First-principles data

Compound  System  Theory  Remark  Thermochemical threshold energy at 0 K [eV]
the gas-phase ion-pair formation e⁻ + TaFCl2 → TaCl2⁺ + F⁻ + e⁻  -  ωB97M-V//ωB97X-D3(BJ)  not checked against measurements; a ground state's spin is unsure; spin-contaminated  10.94
polar dissociation of an isolated RuCl3 molecule to RuCl2⁺ and Cl⁻ by electron impact  -  CCSD(T)//ωB97X-D3(BJ)  not checked against measurements  8.59
dissociative electron capture by gaseous ZnF(NH2) to form the ZnF⁻ anion and neutral NH2  -  B2GP-PLYP-D3(BJ)//ωB97X-D3(BJ)  not checked against measurements  1.57
gas-phase dissociative electron attachment e⁻ + MeSH → CH3⁻ + SH  parent molecule: methanethiol  PBE0-D3(BJ)//ωB97X-D3(BJ)  not checked against measurements  3.18
gas-phase ion-pair formation e⁻ + Ru(CO)3(tBu-dad) → Ru(CO)2(tBu-dad)⁻ + CO⁺ + e⁻  tBu-dad: 1,4-di-tert-butyl-1,4-diazabutadiene  PBE0-D3(BJ)//ωB97X-D3(BJ)  not checked against measurements  13.85
the gas-phase dissociative ionization e⁻ + OsCp → Os⁺ + Cp + 2 e⁻  -  r2SCAN-D4//ωB97X-D3(BJ)  not checked against measurements; a structure keeps a stray imaginary mode  11.73
gas-phase dissociative electron attachment e⁻ + NbO(OMe)3 → NbO(OMe)2⁻ + OCH3  -  r2SCAN-D4//ωB97X-D3(BJ)  not checked against measurements  3.79
polar dissociation of an isolated PFBr molecule to PBr⁺ and F⁻ by electron impact  -  B2GP-PLYP-D3(BJ)//ωB97X-D3(BJ)  not checked against measurements  10.30
gas-phase dissociative electron attachment e⁻ + SeCl(NEtMe) → Se(NEtMe) + Cl⁻  -  B2GP-PLYP-D3(BJ)//ωB97X-D3(BJ)  not checked against measurements  -1.03
loss of H⁻ from GaH2(PH3) on gas-phase electron attachment to leave neutral GaH(PH3)  -  CCSD(T)//ωB97X-D3(BJ)  not checked against measurements  1.19
gas-phase dissociative electron attachment e⁻ + TiF2(NMe2)2 → TiF(NMe2)2 + F⁻  -  r2SCAN-D4//ωB97X-D3(BJ)  not checked against measurements  3.00
gas-phase dissociative electron attachment e⁻ + GaMe2(CH2Ph) → GaMe(CH2Ph) + CH3⁻  -  r2SCAN-D4//ωB97X-D3(BJ)  not checked against measurements  3.05
loss of O⁻ from RuOBr on gas-phase electron attachment to leave neutral RuBr  -  ωB97M-V//ωB97X-D3(BJ)  not checked against measurements; unsure, as CCSD(T) disagrees; a ground state's spin is unsure  2.85
gas-phase DI channel e⁻ + CdBr2 → 2e⁻ + CdBr⁺ + Br  -  CCSD(T)//ωB97X-D3(BJ)  not checked against measurements  11.84
the gas-phase dissociative electron attachment e⁻ + ZrF4(PH3) → ZrF3(PH3) + F⁻  -  PBE0-D3(BJ)//ωB97X-D3(BJ)  not checked against measurements  3.30
gas-phase dissociative electron attachment e⁻ + SiF3(SMe) → SiF2(SMe)⁻ + F  -  r2SCAN-D4//ωB97X-D3(BJ)  not checked against measurements  4.70